hydroxylated α-Al2O3(1-102) surface with 4.1 terminal and 4.1 bridging OH groups per nm², surface Al atom (bonded to 6 O; 1.7 Å below the adsorbate-free surface's top heavy atom) beside reacted HBr (split into Br (on Al) and H (on O)), coverage = 0.82/nm2 by r2SCAN+rVV10 (remark: other products may be lower) -> length of the shortest aluminum–oxygen bond 1.79 angstrom, distance from Al to its farthest bonded O neighbor 1.99 angstrom